Calculated properties

formula; space group; functional; net moment [μB/atom]
Na₃NiO₃; Cc; r2SCAN; 0.00
Li3Fe3Sb2O12; P1; r2SCAN; 0.00